r2SCAN+rVV10 run on Cu2InAlTe4 in I-42m, at 600 K finished: lattice thermal conductivity (a) = 4.1 W/(m K), lattice thermal conductivity (b) = 4.1 W/(m K), lattice thermal conductivity (c) = 3.3 W/(m K)